Ca<sub>2</sub>LaO<sub>6</sub>Ta [Pc] by HSE06 hybrid DFT -> computed least direct gap 5.92 eV, computed band gap with spin-orbit coupling 5.73 eV
Bi<sub>2</sub>F<sub>7</sub>Tl [P2<sub>1</sub>/c] by r2SCAN+rVV10 -> formation energy -2.48 eV/atom
Ca<sub>2</sub>Fe<sub>7</sub>O<sub>11</sub> [C2/m] by r2SCANh -> computed band gap 1.06 eV
Cd<sub>2</sub>Mg<sub>2</sub>SeTe<sub>3</sub> [C2] by HSE06, with r2SCAN's spin-orbit correction -> computed band gap in the cell 2.12 eV